Calculated properties

aqueous [Cu(C6H18N4)(H2O)]²⁺, square pyramidal, doublet, ligand bound by 4 amine N; ligand, in any protonation state: triethylenetetramine by B3LYP-D4/C-PCM with 12 explicit outer waters => mean bond length from Cu to the ligand's amine N 2.053 Å, mean bond length from Cu to water 2.269 Å, number of hydrogen bonds donated to the outer waters 8, number of hydrogen bonds accepted from the outer waters 1